Simulation summary

We ran HSE06 ΔSCF on r2SCAN+rVV10 geometries on a surface Zn atom (bonded to 3 O, and to Br of the adsorbate; level with the adsorbate-free surface's top heavy atom; Zn-O 1.94 to 2.08 Å, Zn-adsorbate Br 2.43 Å) beside reacted HBr (split into Br (on Zn) and H (on O)) on bare wurtzite ZnO(10-10) (coverage 0.75 per nm²) (remark: its lab check passed, but had no case like this; its calibration, in a metal, may not carry over; other products may be lower) and found that its Zn 2p3/2 BE (vs. E_vac of the adsorbate-free surface, one-point calibration to experiment) is 1027.06 eV.